optB88-vdW//rev-vdW-DF2 run on Ti(CH₃)Cl₃ coadsorbed with a pre-existing N(CH₃)₂ adlayer (3.7 per nm²) on Si-terminated C54-TiSi₂(111), 1.36 nm² cell (remark: a rough estimate, and no saddle) finished: energy to press the molecule through the layer, relative to the gas = 0.03 eV